Simulation summary

1. LaNdAsTe [P2₁/m]: PBE (remark: 4f moments left out) total magnetic moment per atom 0.00 μB/atom
2. Fe2Sn [Fd-3m]: PBE total magnetic moment per atom 1.45 μB/atom
3. InZr2F9 [P-3m1]: PBE total magnetic moment per atom 0.00 μB/atom
4. KCoNiAs₂ [I-4m2]: r²SCAN total magnetic moment per atom 0.00 μB/atom
5. K₄MnN₃ [C2/m]: r²SCAN total magnetic moment per atom 0.00 μB/atom
6. K3NiGe5 [R32]: r²SCAN total magnetic moment per atom 0.00 μB/atom
7. β-diplatinum silicide: r²SCAN total magnetic moment per atom 0.00 μB/atom
8. β-Li2TiO3 [C2/c]: r2SCAN+U total magnetic moment per atom 0.00 μB/atom
9. Cr₂S₃ (chromium(III) sulfide) [Pbcn]: r²SCAN total magnetic moment per atom 1.20 μB/atom
10. KFeOSe [Ima2]: r²SCAN total magnetic moment per atom 0.00 μB/atom
11. SrCaMn₂Ge₂ [P4mm]: r²SCAN total magnetic moment per atom 0.00 μB/atom
12. K₂ZnF₄ (potassium tetrafluorozincate) [Fd-3m]: r²SCAN total magnetic moment per atom 0.00 μB/atom
13. Tb₆OsIr [Amm2]: r²SCAN (remark: 4f moments left out) total magnetic moment per atom 0.00 μB/atom
14. TiNI [P3m1]: r2SCAN+rVV10 total magnetic moment per atom 0.00 μB/atom
15. NaLiGa2Te4 [I-4]: r2SCAN+rVV10 total magnetic moment per atom 0.00 μB/atom
16. ScPtAl [P-62m]: r²SCAN total magnetic moment per atom 0.00 μB/atom
17. La₃PbC [Pm-3m]: r²SCAN total magnetic moment per atom 0.00 μB/atom
18. Sr₂FeRuO₆ [P4/mmm]: r²SCAN total magnetic moment per atom 0.00 μB/atom
19. Tl2HgPdF6 [C2/m]: r²SCAN total magnetic moment per atom 0.00 μB/atom
20. Rb₃RhO₄ [I4/mmm]: r²SCAN total magnetic moment per atom 0.50 μB/atom
21. Li₄TeO₅ [P-1]: PBE total magnetic moment per atom 0.00 μB/atom
22. La₄Ti₃O₁₂ [R-3]: PBE total magnetic moment per atom 0.00 μB/atom
23. Tl₂CuFeF₆ [I4/mmm]: r2SCAN+U total magnetic moment per atom 0.00 μB/atom
24. VRu₂Si₂ [C2/m]: PBE total magnetic moment per atom 0.00 μB/atom
25. Ti₃Pt [Pm-3m]: r²SCAN total magnetic moment per atom 0.00 μB/atom
26. NaBaSb [P-62m]: PBE total magnetic moment per atom 0.00 μB/atom
27. Ca2EuSbO6 [R3]: r²SCAN (remark: the magnetic order is undecided) total magnetic moment per atom 0.60 μB/atom
28. BaMnIrO₆ [Ima2]: r2SCAN+U total magnetic moment per atom 0.04 μB/atom
29. ordered ThSe₁.₅S₀.₅ [P-62m]: r2SCAN+rVV10 total magnetic moment per atom 0.00 μB/atom
30. Na2TiTeO6 [R-3]: r2SCANh total magnetic moment per atom 0.00 μB/atom
31. CrUO₆ [I-4]: r2SCAN+U total magnetic moment per atom 0.00 μB/atom
32. H7P3O5Cl2 [P1]: r2SCAN+D3 total magnetic moment per atom 0.00 μB/atom